DFT results

formula & symmetry & theory & result \\
\hline
Ag3Sc(PO4)2 & C2/m & r²SCAN & atomic volume 13 Å³ per atom \\
beta-Nb2C & P-31m & r²SCAN & vibrational free energy F_vib at T = 50 K 61 meV per atom; vibrational free energy F_vib at T = 100 K 60 meV per atom; vibrational free energy F_vib at T = 200 K 50 meV per atom; vibrational free energy F_vib at T = 298 K 32 meV per atom; vibrational free energy F_vib at T = 600 K -59 meV per atom; vibrational free energy F_vib at T = 1000 K -237 meV per atom \\
calcium hafnate & R-3 & r²SCAN & calcium phonon band centre 230 cm^-1; hafnium phonon band centre 164 cm^-1; oxygen phonon band centre 429 cm^-1 \\
Ag2TeSeS2 & Cc & HSE & high-frequency relative permittivity 8.35; refractive index n 2.89; birefringence 0.192; reflectance in the transparent region below the gap 0.236; electronic polarisability 23.9 Å³ per formula unit \\